[HSE06 hybrid DFT] diamond-cubic germanium (space group Fd3̄m), substitutional N, M_tot = 0 μ_B at q = +1, M_tot = 1 μ_B at q = 0 (remark: such barriers missed their lab check, and real ones can be far lower): Marcus capture barrier (electron capture at charge +1) = 1.63 eV, classical capture barrier from the configuration-coordinate curves (hole capture at charge 0) = 0.56 eV, Marcus capture barrier (hole capture at charge 0) = 0.63 eV
[LC-ωPBE-D3(BJ)/SMD//B3LYP-D4] reaction of SiF₃-NHSiH₃ (Si3N4 cluster model) with two HF in water to break the Si–N bond, 3 extra explicit H2O, [preassociated etchant] = 1 M, associative mechanism (remark: this method missed its lab check; the change with temperature is unreliable; rough, as its top isn't a saddle; ωB97M-V's Si-N barriers are far below those from measured etch rates): log10 of the Eyring rate per bond in s⁻¹ (80 °C, 1 mol/L of preassociated etchant) = 6.5